First-principles data

crystal; symmetry; system; method; remark; formation energy from the elements [eV per atom]
hexagonal La2SSe2; P-6m2; -; PBE; -; -1.81
VMoSe4; -; two-dimensional (2D) nanosheet; vdW-DF-cx; -; -0.59
trigonal PtCuAl2; P-3m1; -; AM05; -; -0.41
tetragonal AlNbO4; P-421m; -; PBEsol; doubtful; -2.76
tetragonal Sr3Ti2SnO9; P4/mmm; -; TPSS; -; -2.90
tetragonal ZnHgTe2; P4/mmm; -; PET-OMat-S (machine-learned potential); -; -0.06
cubic WIr; Pm-3m; -; PBE; -; 0.38
trigonal Sc2Ge2Se5; P-3m1; -; revTPSS; doubtful: it includes the strain energy of another functional's geometry; -1.05